{"compound": "oxygen diffusion along the Σ11 (113)[1-10] symmetric tilt grain boundary in face-centered cubic rhodium", "method": "PBEsol", "remark": "the same calculation in r2SCAN missed its lab check", "activation energy for migration of interstitial O along [1-10] [eV]": 0.73, "activation energy for migration of interstitial O along [33-2] [eV]": 1.49}
{"compound": "O diffusion along the coincidence interface of Cu(111) with Ta-terminated WC-type TaN(0001)", "system": "periodic interface cell with 4:3 surface cells, 30° between the lattices, TaN strain -0.6% × -0.6%", "method": "RPBE", "remark": "the same calculation in r2SCAN missed its lab check; an idealized interface", "activation energy for migration of interstitial O along [-101] [eV]": 1.27, "activation energy for migration of interstitial O along [1-21] [eV]": 1.27}
{"compound": "O diffusion along the coincidence interface of Rh(111) with Al-terminated α-Al2O3(0001)", "system": "periodic interface cell with 3:1 surface cells, 30° between the lattices, Al2O3 strain -2.2% × -2.2%", "method": "RPBE", "remark": "the same calculation in r2SCAN missed its lab check; an idealized interface; a lower path may exist; the cell's two interfaces act on each other across the thin layer", "activation energy for migration of interstitial O along [-101] [eV]": 1.16, "activation energy for migration of interstitial O along [1-21] [eV]": 1.16}
{"compound": "O grain-boundary diffusion in fcc Cu along the Σ5 (310)[001] symmetric tilt boundary", "method": "r²SCAN", "remark": "this method missed its lab check", "activation energy for migration of interstitial O along [001] [eV]": 0.36, "activation energy for migration of interstitial O along [1-30] [eV]": 0.77}
{"compound": "diffusion of O in bulk bcc Mo", "method": "RPBE", "remark": "the same calculation in r2SCAN missed its lab check; the saddle lies below the minimum in this method, so it's no true barrier", "migration barrier of the interstitial O [eV]": -0.10}
{"compound": "O migration along the hcp Ru (10-13)[1-210] symmetric tilt GB", "method": "RPBE", "remark": "the same calculation in r2SCAN missed its lab check", "activation energy for migration of interstitial O along [1-210] [eV]": 0.46, "activation energy for migration of interstitial O along [30-3-2] [eV]": 1.84}
{"compound": "O diffusion along the coincidence interface of Mo(110) with Ti-terminated TiN(111)", "system": "periodic interface cell with 14:13 surface cells, 0.8° between the lattices, TiN strain 0.2% × -2.7%", "method": "PBEsol", "remark": "the same calculation in r2SCAN missed its lab check; an idealized interface", "activation energy for migration of interstitial O along [-111] [eV]": 1.69, "activation energy for migration of interstitial O along [1-12] [eV]": 1.69}